Calculated properties

According to HISS, a (110)-oriented surface of AlRu4Nb3 (P4/mmm) (4.3 Å film) (remark: doubtful: it includes the strain energy of another functional's geometry) has a surface energy per unit area of 2.5 J m-2.
According to r²SCAN, Sn-site Al (AlSn) in SnInAu (P42/mmc) (1 in 8) (remark: doubtful) has a substitution energy of -0.3 eV.